1. LaAlTa2S8 (Cm): PBE mean distance from the Al site to its 5 nearest neighbours 2.352 Å